Calculated properties

Mg2Ge2C2SeS [Fmm2]; rSCAN; mixing enthalpy with respect to Pmm2 MgGeCS and Pmm2 MgGeCSe 3.260 meV atom⁻¹